DFT results

Crystal	Space group	Functional	Remark	Result
SbAlBr6	#12	HSE06+D3	-	density 3.505 g/cm³; mean distance to the nearest neighbour 2.371 Å; lattice constant a 15.04 Å; lattice constant b 12.44 Å; lattice constant c 6.894 Å; β of the conventional cell 112.6 °
CaBiO2Br	C2/m	DFT (PBEsol)	-	computed band gap 2.0 eV
CoCu2Al4	R-3m	SevenNet-0 (machine-learned potential)	-	lowest optical phonon at the zone centre (negative if imaginary) 63.82 cm⁻¹
NiGe	I4/mmm	DFT (PBEsol)	-	density of states within about 0.2 eV of the Fermi level 0.474 states/eV per atom; mean Fermi velocity 5.616 10⁵ m/s; energy relative to the P213 structure 5.81 meV/atom
ordered TaSnS3.5Se0.5	#156	HSE06+D3(BJ)	-	computed band gap 0.0 eV
ordered SrTe0.75S0.25	#221	HSE06@PBE	-	computed band gap 2.7 eV
PtNbS2Se2	#8	BEEF-vdW	doubtful: it includes the strain energy of another functional's geometry	formation energy -0.6 eV/atom
VNb2Ta3As3P3	#5	PET-OMat-S (machine-learned potential)	-	volume 17 Å³/atom
Mo5Ge3	I4/mcm	DFT (PBEsol)	-	density of states within about 0.4 eV of the Fermi level 0.674 states/eV per atom
Ni2LuGe2	#139	HSE06 hybrid DFT	-	computed band gap 0.0 eV
UPt4Sn	F-43m	r2SCAN meta-GGA	-	net magnetic moment 0.4 μB/atom
TaTi5	#38	EAM (force field)	-	volume 18 Å³/atom